* Ge3Si2Sn in P3m1, (11-20) surface plane, 8.1 Å film, hydrogen-capped: PBEsol surface energy γ relative to the bulk crystal and gas-phase H2 0.266 J/m²
* GeSi in P3m1, (11-20) surface plane, 4.0 Å film, hydrogen-capped: PET-OMAD-S (machine-learned potential) surface energy γ relative to the bulk crystal and gas-phase H2 0.214 J/m²
* SnGe in F-43m, (110) surface, 6.5 Å film, hydrogen-capped: PBE surface energy γ relative to the bulk crystal and gas-phase H2 0.323 J/m²
* SnSi5 in Imm2, (010) surface, 17.8 Å film, hydrogen-capped: PBEsol surface energy γ relative to the bulk crystal and gas-phase H2 0.186 J/m²
* lonsdaleite (C) in P63/mmc, (10-11) surface, 8.7 Å film, hydrogen-capped: PBE surface energy γ relative to the bulk crystal and gas-phase H2 -0.954 J/m²
* Ge4Si in C2/m, (100) surface plane, 5.7 Å film, hydrogen-capped: LDA (remark: doubtful: the cell's symmetry or starting geometry may have kept it from a lower structure) surface energy γ relative to the bulk crystal and gas-phase H2 0.323 J/m²
* Si5C in I-4m2, (100) surface, 3.6 Å film, hydrogen-capped: PBEsol surface energy γ relative to the bulk crystal and gas-phase H2 -0.137 J/m²
* 4H-germanium, (0001) surface plane, 6.7 Å film, hydrogen-capped: PBE surface energy γ relative to the bulk crystal and gas-phase H2 0.270 J/m²